Calculated properties

Crystal  Symmetry  System  Theory  Remark  Result  measured
LiYO2  P4/nmm  -  r2SCAN+D3(BJ)  -  computed band gap 1.91 eV  -
FeMnPdPt  I-4m2, #119  -  DFT-r2SCAN  -  computed band gap 0.00 eV  -
LaRbSe2  R-3m, #166  -  DFT-PBEsol  -  lowest optical phonon at the zone centre (negative if imaginary) 66.33 cm⁻¹; mean electronic relative permittivity 5.354; long-wavelength refractive index (mean over directions) 2.314; birefringence (extraordinary less ordinary index) -0.317  -
FeIn5Yb  P4/mmm, #123  -  MACE-MPA-0 (machine-learned potential)  not the ground state  bulk modulus 54 GPa  -
Sr2Ta2O7  Cmc21  +1% biaxial strain in the (001) plane  M06-SX  -  computed smallest direct gap 4.930 eV  unstrained Sr2Ta2O7 (Cmcm): band gap = 4.6 eV (powder)
MoN4W3  Fmm2, #42  -  PBEsol+DMFT  -  largest lasting moment of a d shell in the paramagnet 0.091 μB; largest instantaneous moment of a d shell 1.709 μB; mass enhancement of the quasiparticles 1.037  -
GeSiTe2Y4  Imma, #74  Imma ordered phase, 46% dissimilar pairs  DFT-r2SCAN  -  density 5.340 g/cm³; mean distance to the nearest neighbour 2.965 Å; lattice constant a 8.547 Å; lattice constant b 8.559 Å; lattice constant c 12.10 Å  -
Co8Mn3FeGa4  Pm-3m  -  SevenNet-0 (machine-learned potential)  -  formation energy -0.25 eV/atom  -